DFT results

Pt₅Ba₂Si [I4mm, No. 107], Ga-on-Si substitution, 1-in-4 replacement; r²SCAN+SOC; average DOS within approximately ±0.4 eV of the Fermi level: 0.389 states/eV per atom
InSb₃S₂Te₄ [P1, No. 1], ultrathin sheet, 1-layer slab; HSE06+D3(BJ); calculated band gap Eg: 1.0 eV
HfTi7Al2N6 [P3m1], C substituting for N (site 2 of 6), 4.17% C; HSE06 (remark: doubtful); total magnetization of the cell: 1 Bohr magnetons
BaH5O3Br [P4/nmm], S substituting for Br, 1 in 4; r²SCAN+D3(BJ) (remark: doubtful); maximum site-projected spin moment: 0.861 Bohr magnetons
Pt₂Si [P31m, No. 157], Cr-on-Si substitution (site 1 of 2), 1-in-9 replacement; optB88-vdW; average DOS within approximately ±0.4 eV of the Fermi level: 0.377 states/eV per atom; degree of spin polarisation around EF: 38.40 %; total magnetization of the cell: 2.348 Bohr magnetons; maximum site-projected spin moment: 2.330 Bohr magnetons
CdZnSe₄ [P2₁/c, No. 14]; LDA; hole conductivity effective mass (directional harmonic mean): 0.339 m_0; ΔH_mix relative to CdSe₂ (Pa-3) and ZnSe₂ (Pa-3): 2.173 meV atom⁻¹
In₄Ni₄Ca₃ [I-43m, No. 217], (001) slab, t_film = 11.5 Å; HSE06; calculated band gap Eg: 0.0 eV
In₂Cu₂Sb [C2/m, No. 12], (100) slab, t_film = 17.2 Å; TASK; average DOS within approximately ±0.2 eV of the Fermi level: 0.313 states/eV per atom
In₂Sb₄Te₉ [Cm, No. 8]; vdW-DF (remark: doubtful: it includes the strain energy of another functional's geometry); ΔEf: -0.1 eV per atom
Pd₅Co [Cmmm, No. 65], (100) slab, t_film = 3.8 Å; PBEsol; surface energy per unit area: 1.9 J/m^2
Ba2TeSeS2 [Pm]; r²SCAN+D3(BJ); ΔH_mix relative to BaSeS (Cmcm) and BaTeS (Cmcm): 6.307 meV atom⁻¹
In3GaSb3As [Pm]; HISS+SOC; hole conductivity effective mass (directional harmonic mean): 0.113 m_0; ΔH_mix relative to In₃GaAs₄ (Amm2) and In₃GaSb₄ (Amm2): 14.99 meV atom⁻¹
Sn₃S₄Se₂ [R3, No. 146]; LDA (remark: doubtful); hole conductivity effective mass (directional harmonic mean): 0.593 m_0
RuRh2Pt [I-4m2]; PBEsol; stiffness matrix element C13: 221.1 GPa; stiffness matrix element C33: 481.1 GPa; stiffness matrix element C44: 219.6 GPa; Poisson's ratio (Voigt–Reuss–Hill average): 0.257; polycrystalline longitudinal sound velocity: 6.023 km/s; transverse sound velocity vt of the polycrystalline aggregate: 3.446 km/s
RuBaO₄ [I4₁/a, No. 88]; HSE06 (remark: not the ground state; doubtful: it includes the strain energy of another functional's geometry); ΔEf: -1.7 eV per atom
CoC6N6H8O2 [C2/m], neutral N vacancy (next to 1 C), 46-atom cell; PBEsol; total magnetization of the cell: 5 Bohr magnetons; maximum site-projected spin moment: 2.542 Bohr magnetons
MnV₃Zr₂ [R-3m, No. 166], Ti-on-Zr substitution, 1-in-8 replacement; HSEsol; average DOS within approximately ±0.4 eV of the Fermi level: 0.786 states/eV per atom
Sn₆InCu₃Au₂ [R-3, No. 148], (11-20) slab, t_film = 7.5 Å; PBEsol; average DOS within approximately ±0.2 eV of the Fermi level: 0.448 states/eV per atom
BiSnSe₃ [P2₁/m, No. 11], (010) slab, t_film = 8.1 Å; HSE06; calculated band gap Eg: 1.5 eV
Zn₂Pb₃S₅ [Cm, No. 8]; PBEsol; unit-cell edge length a: 6.867 Å; b-axis lattice constant: 3.965 Å; cell length c: 17.59 Å
ReTl₂Br₆ [C2/m, No. 12]; r²SCAN+rVV10 (remark: not the ground state; doubtful); hole conductivity effective mass (directional harmonic mean): 1.484 m_0
CdBe₂Se₃ [Fdd2, No. 43], (010) slab, t_film = 5.8 Å; HLE17; electron affinity: 4.0 eV
Al₇Ag₄ [P1, No. 1]; r²SCAN; average DOS within approximately ±0.4 eV of the Fermi level: 0.300 states/eV per atom
Mo₈W₃Nb [Cmmm, No. 65], (010) slab, t_film = 14.1 Å; r²SCAN+SOC; workfunction: 4.1 eV